{"formula": "Li4BaTe3", "sg": "R-3m, No. 166", "xc": "r2SCAN+rVV10", "average volume per atom [Å³/atom]": 28}